tetragonal CuAu2AsSe4 (I-4); r²SCAN+rVV10; net magnetic moment μ: 0.0 μ_B/atom